First-principles data

When tetragonal Zr₂NiPdCu₂Ga₂ (P-4m2) is calculated with r2SCAN, the number of electrons in occupied 4d states per Zr atom is 3.2, the Zr 4d-band center vs. EF (occupied states) is -2.62 eV, the number of electrons in occupied 3d states per Ni atom is 8.8, the Ni 3d-band center vs. EF (occupied states) is -1.93 eV, the number of electrons in occupied 4d states per Pd atom is 9.2 and the Pd 4d-band center vs. EF (occupied states) is -3.73 eV.
We ran r2SCAN+rVV10 on triclinic C₁₈H₁₈CoN₄O₆ (P-1) and found that its dE_g/dP is -134 meV/GPa, its theoretical band-gap deformation potential dE_g/d ln V is 2.59 eV, its theoretical volume deformation potential of the minimum direct band gap is 2.68 eV, its d ln μ/d ln V of the magnetic moment μ is -0.02 and its hydrostatic bulk modulus is 19.2 GPa.